DFT results

Formula	Space group	Case	Theory	Remark	Result
tetragonal Cd3Be2SSe4	I-4m2	ε_biax = -1.5% in the (001) plane	mBJ	doubtful	directionally averaged hole effective mass (harmonic mean) 0.496 m0
tetragonal Hf3Ba4O10	I4/mmm	-3% strain along the [001] axis, no transverse cell relaxation	GGA-PBEsol	doubtful	directionally averaged hole effective mass (harmonic mean) 1.927 m0
monoclinic TiSi2O6	C2	-	GGA-PBEsol	-	directionally averaged hole effective mass (harmonic mean) 2.742 m0
tetragonal YLaO2Te	I4mm	ε_biax = -2.4% in the (001) plane	GGA-PBEsol	-	directionally averaged hole effective mass (harmonic mean) 0.429 m0; energy relative to the unstrained structure 14.02 meV per atom; mean in-plane stress (negative in compression) -4.811 GPa
monoclinic PdSeBr	C2/m	-	TASK	doubtful	directionally averaged hole effective mass (harmonic mean) 1.065 m0
rhombohedral SnSc2CdO6	R3	lattice parameters set to MgSc2SnO6 values	GGA-PBEsol	-	directionally averaged hole effective mass (harmonic mean) 1.556 m0; G_Hill 65.01 GPa; VRH-averaged elastic modulus E 177.6 GPa; elastic stiffness constant C11 339.5 GPa; elastic stiffness constant C12 215.8 GPa
monoclinic C2H6N4Se2	P2_1/c	ε_biax = +1.5% in the (001) plane	PBEsol+D3(BJ)	-	directionally averaged hole effective mass (harmonic mean) 1.313 m0
trigonal ZrHf3S2Se6	P3m1	-	SOGGA11	-	directionally averaged hole effective mass (harmonic mean) 0.292 m0
tetragonal InCs2Cl5	P4/mmm	-	r²SCAN	doubtful	directionally averaged hole effective mass (harmonic mean) 1.778 m0
orthorhombic KFr3Br4	Cmmm	ε_[010] = +1.5%, uniaxial	v2-sregTM	doubtful	directionally averaged hole effective mass (harmonic mean) 1.530 m0
Pt4AsN7	R3	-	r²SCAN	doubtful: the gap is so narrow that the bands may be inverted	directionally averaged hole effective mass (harmonic mean) 0.846 m0
willemite-II silicon nitride	-	ε_biax = +1.5% in the (001) plane	DFT-LDA	doubtful	directionally averaged hole effective mass (harmonic mean) 1.329 m0